Computed values

Ag2Pd2SnSb (space group #99) / HSE06 / theoretical Eg: 0.00 eV
RbCu3SSe (space group #156) / PBEsol / theoretical direct band gap: 1.479 eV
Ge2ZrTiO8 (space group Cmm2) / HSE06 / theoretical Eg: 3.61 eV
ScSbNi2O6 (space group R3), -1% biaxial strain in the (11-20) plane / r²SCAN (remark: not the ground state) / net spin moment: 0.40 Bohr magnetons per atom
KAlSe2 (space group #140) / r²SCAN / lowest zone-center optical phonon frequency (negative if imaginary): 79.54 cm⁻¹ / Tr(κL)/3 at 300 K: 2.975 W/m·K / κ_lat ⊥ c at 300 K: 1.223 W/m·K / κL along the c axis at 300 K: 6.478 W/m·K / mean κ_lat of the monoisotopic crystal at T = 300 K: 3.029 W/m·K
LiZrIrSn (space group #216) / PBEsol / static relative permittivity: 27.6
monoclinic Cu2SiS3, -1.5% equibiaxial strain in (001) / r2SCAN+D3(BJ) / mean electronic dielectric constant ε∞: 8.019 / mean long-wavelength refractive index: 2.832
BaNa2SnS2Se2 (space group #5) / r²SCAN / hole effective mass (harmonic mean over directions): 1.167 m0 / VRH shear modulus G: 10.67 GPa / Young's modulus (Voigt–Reuss–Hill average): 28.62 GPa / Poisson's ratio (Hill): 0.341 / longitudinal sound speed in the polycrystalline material: 3.401 km s⁻¹
ordered GaAs0.25P0.5Sb0.25 (space group #82) / HSE06 / me*: 0.11 m0
IrRhZn4Si2 (space group P-6m2) / PET-OMAD-S (machine-learned potential) / E_f: -0.43 eV atom⁻¹
MgYCu2 (space group #194) / AM05+SOC (remark: doubtful: it includes the strain energy of another functional's geometry) / E_f: -0.17 eV atom⁻¹
MnCo4InGa2 (space group #47) / r²SCAN (remark: doubtful) / average volume per atom: 12.6 Å^3/atom
Ti2TaMoC4 (space group #10) / PBEsol / θD from elastic constants: 761.7 K
In3Se2S2 (space group #12) / HSE06 / θD from elastic constants: 258.8 K
CoNiW2As4 (space group #164) / HSE06 / theoretical Eg: 0.00 eV
MnPt2 (space group #71) / LDA (remark: not the ground state; doubtful: it includes the strain energy of another functional's geometry) / E_f: -0.05 eV atom⁻¹
Na2SnCl6 (space group #162) / r2SCAN+D3(BJ)-ATM / mean electronic dielectric constant ε∞: 2.883 / mean long-wavelength refractive index: 1.698
NaAgCdSnO4 (space group I-4) / HSE06 / theoretical Eg: 1.67 eV
Cs2Al2P2S (space group #12) / HSE06 (remark: without LO-TO splitting) / maximum zone-center phonon frequency (no LO-TO splitting): 438 cm⁻¹
Au4AgIn (space group #12), uniaxially strained by +1.6% along [001] / r²SCAN / average volume per atom: 18.1 Å^3/atom
SrAg6F8 (space group R-3) / PBEsol / θD from elastic constants: 175.6 K
Ga2Al4P3Sb3 (space group #115) / HSE06 / theoretical direct band gap: 1.152 eV
TlHPbF6 (space group #1) / PBEsol (remark: doubtful) / hole effective mass (harmonic mean over directions): 2.893 m0
Bi2In2S5O (space group #1), -2.25% equibiaxial strain in (010) / r²SCAN / theoretical Eg: 1.49 eV